Calculated properties

Crystal & System & Theory & new Si-N bond length in the product [Å] & new H-O bond length in the product [Å] \\
\hline
α-cristobalite SiO$_{2}$(101) with a single-silanol density of 4.9 nm⁻² & reaction O-SiMe2Cl* + NH3 → O-SiMe2(NH2)* + HCl (co-reactant's ligand exchange; following O-H* + SiMe2Cl2 → O-SiMe2Cl* + HCl; the grafted Si is bonded to one O of the surface), 1.63 nm² supercell & r²SCAN+rVV10 & 1.74 & 0.99 \\